First-principles data

- RbKNbBr6 (P-31c): r2SCAN+rVV10 magnetisation 0.035 T